| Formula | Symmetry | Method | Density of electronic states at ε_F [per eV per atom] |
|---|---|---|---|
| Ti2ReB2 | P4/mbm | r²SCAN | 0.21 |
| VMnPd6 | P4/mmm | r²SCAN | 0.65 |
| Ti₅Sn₂N₃ | R3̄m, rhombohedral | r²SCAN | 0.67 |
| La₂Rh₂CuGe₃ | Amm2, orthorhombic | r²SCAN | 0.56 |